Computed values

Calculations on cubic V3Sb(110) grown on NiAs-type rhodium monotelluride (10-10) with r2SCAN+rVV10 yield a work per unit area to separate the interface into two free surfaces of 4.13 J/m², a smallest cross-interface atomic separation of 2.44 Å and a contact potential difference V_CPD of -0.93 eV.
With r²SCAN, we obtain for arsenic replacing silicon at the interface between MoSi2(110) and Si(111) (0.49×10¹⁴ per cm²) (remark: the contact is strongly strained; an idealized interface; this method failed its lab check) an energy change on moving the impurity from bulk silicon to the interface of -0.61 eV and an E(solute at interface) − E(solute in bulk MoSi2) of -1.20 eV.
Calculations on α-Ga2O3(0001) contacted by strontium with r²SCAN yield an interface energy E_int of -3.10 J/m².
With r2SCAN with HSE06 band edges, we obtain for YIn3 on AlN(000-1) (remark: this method failed its lab check) an n-type SBH of 2.02 eV and a p-type SBH of 3.59 eV.
Calculations on the CdZnO (Cd content 12.5%)–zinc oxide heterointerface on Cd0.125Zn0.875O(0001) with HSE06 + SOC (remark: this method failed a lab check: barrier for holes) yield a valence band offset Ev(first layer) − Ev(second layer) of 0.078 eV.
Calculations on AlAs0.0625P0.9375/In0.125Ga0.875P on GaP(001) with HSE06 + SOC yield a conduction band offset Ec(second layer) − Ec(first layer) of 0.558 eV, a valence band offset Ev(first layer) − Ev(second layer) of -0.587 eV, a calculated band gap Eg of the first layer of 2.135 eV and a calculated band gap Eg of the second layer of 2.106 eV.
Calculations on cubic gallium phosphide (110) grown on rhombohedral Sr3P2O8(0001) with r2SCAN+rVV10 yield a work per unit area to separate the interface into two free surfaces of 0.27 J/m², a smallest cross-interface atomic separation of 3.17 Å and an interface dipole barrier of 0.45 eV.
With r2SCAN+rVV10, we obtain for hexagonal tantalum disilicide (10-10) grown on monoclinic hafnium triselenide (001) (remark: this method failed a lab check: work of separation) a work per unit area to separate the interface into two free surfaces of 1.70 J/m².
Calculations on an AlB2-type yttrium disilicide (10-11)/foordite tin niobate (100) stack with r2SCAN+rVV10 with HSE06 band edges (remark: this method failed a lab check: a barrier's change between two metals on one substrate) yield an n-type SBH of 0.92 eV and a p-type SBH of 1.56 eV.
Calculations on orthorhombic calcium scandate (001) grown on cubic tin telluride (100) with r2SCAN+rVV10 yield a work per unit area to separate the interface into two free surfaces of 0.71 J/m², a smallest cross-interface atomic separation of 2.15 Å and an interface dipole barrier of -0.56 eV.
With r²SCAN, we obtain for 6H-SiC(000-1) contacted by YIr2 an interface energy E_int of 1.26 J/m².
With r2SCAN+rVV10 with HSE06 band edges, we obtain for β-BaO2H2(001) with a rock-salt magnesium oxide (100) overlayer a valence band offset Ev(film) − Ev(substrate) of 0.69 eV and a conduction band offset Ec(film) − Ec(substrate) of 0.90 eV.
With r2SCAN+rVV10 with HSE06 band edges, we obtain for an AlB2-type yttrium disilicide (11-20)/fluorite-type mercuric fluoride (111) stack (remark: this method failed a lab check: a barrier's change between two metals on one substrate) an n-type SBH of -0.17 eV and a p-type SBH of 2.65 eV.
Calculations on cubic zirconia(110) with a cubic yttrium oxide (110) overlayer with r2SCAN+rVV10 with HSE06 band edges yield a valence band offset Ev(film) − Ev(substrate) of -0.57 eV and a conduction band offset Ec(film) − Ec(substrate) of 0.12 eV.
Calculations on cubic aluminum phosphide (100) with a tetragonal zinc germanium phosphide (100) overlayer, coincidence cell 2 with r2SCAN+rVV10 (remark: not checked against measurements) yield a valence band offset Ev(film) − Ev(substrate) of 0.69 eV and a conduction band offset Ec(film) − Ec(substrate) of 0.21 eV.
Calculations on a film of indium(101) on lanthanum oxide (0001) (A-type sesquioxide structure) with r2SCAN+rVV10 (remark: this method failed a lab check: a work of adhesion's change between two substrates) yield a reversible work per unit area to separate the interface into two free surfaces of 0.59 J/m², a work of adhesion (capped at twice the metal surface energy) of 0.59 J/m² and a contact angle θ of 82 deg.